Calculated properties

| formula | space group | system | method | remark | binding energy (of the most stable configuration found, positive if they attract) [eV] |
|---|---|---|---|---|---|
| cubic Cu | No. 225 | Ta_Cu-B_i pair, supercell size: 108 sites | RPBE on rescaled r2SCAN geometries | not checked against measurements; the lone B has another site of nearly the same energy | 0.400 |